First-principles data

With r²SCAN+D4, we obtain for In5AlP4Bi2 [P3m1] a theoretical band gap of 0.0 eV. With PBEsol, we obtain for tetragonal Sc2Ag3 intermetallic [I4/mmm] (under 10 GPa) a density of states within about 0.2 eV of the Fermi level of 0.640 states/eV per atom. With r²SCAN, we obtain for rhombohedral V6Mo intermetallic [R-3] (+3% equibiaxial strain in (0001)) a volume of 14 Å³/atom. Calculations on monoclinic ZnMgCs2STe2 [Cm] with r²SCAN yield a lowest optical phonon at the zone centre (negative if imaginary) of 48.38 cm⁻¹, a mean electronic relative permittivity of 4.560 and a long-wavelength refractive index (mean over directions) of 2.135. Calculations on CsRbP2F8 [C2] (on the lattice of CsRbAs2F8) with r²SCAN (remark: without LO-TO splitting) yield a top optical phonon of 796 cm-1. With HSE06, we obtain for tetragonal RhNi2Zn3 intermetallic [P4/mmm] (remark: without LO-TO splitting) a top optical phonon of 234 cm-1. With LDA, we obtain for trigonal ordered Mg0.125Zn0.875S [P3m1] an energy of formation of -1.0 eV/atom. With HSE06, we obtain for trigonal InVSbF6 [P3] (remark: doubtful: it relaxed to a cell whose proportions differ from the given one's by over 8%) a lowest optical phonon at the zone centre (negative if imaginary) of 69.82 cm⁻¹. With rVV10, we obtain for trigonal SP2O6F2 [P-3] an elastic constant C13 of 14.97 GPa, an elastic constant C33 of 31.16 GPa, an elastic constant C44 of 19.56 GPa and a Poisson's ratio (Hill average) of 0.181. With PBEsol, we obtain for orthorhombic Sr2ZnGa3 intermetallic [Pmm2] (remark: doubtful: it relaxed to a cell whose proportions differ from the given one's by over 8%) a density of states within about 0.2 eV of the Fermi level of 0.646 states/eV per atom, a Drude plasma energy (mean over directions) of 4.194 eV and a resistivity times mean free path, ρλ (mean over directions) of 16.01 10⁻¹⁶ Ω m². Calculations on tetragonal barium platinum zinc silicide BaPtZn2Si [I4mm] with HSE06 (remark: without LO-TO splitting) yield a top optical phonon of 304 cm-1. Calculations on trigonal Mn2CoPt9 intermetallic [P-3m1] with PBEsol (remark: not the ground state; without LO-TO splitting) yield a top optical phonon of 214 cm-1. Calculations on Pb3Cd2S2Se3 [R3m] with LC-ωPBE yield a volume of 25 Å³/atom. Calculations on trigonal ZnCd2SSe2 [P3m1] with r²SCAN yield a lattice constant a of 4.156 Å, a lattice constant c of 10.26 Å, a density of 5.198 g/cm³ and a mean distance to the nearest neighbour of 2.491 Å. Calculations on D019 Ir3W with r²SCAN (remark: doubtful) yield a density of states within about 0.2 eV of the Fermi level of 0.498 states/eV per atom. With PBEsol, we obtain for tetragonal hafnium nickel germanide HfNiGe2 [P4/nmm] (remark: without LO-TO splitting) a top optical phonon of 268 cm-1.